{"formula": "AgPS", "sg": "Pnma", "case": "+4.5% shear strain between [010] and [100]", "xc": "WC", "remark": "doubtful: the gap is so narrow that the bands may be crossed or inverted", "computed energy gap [eV]": 0.1}
{"formula": "Pd₂HfGe₂", "sg": "I4/mmm", "xc": "hybrid DFT (HSE06)", "computed energy gap [eV]": 0.0}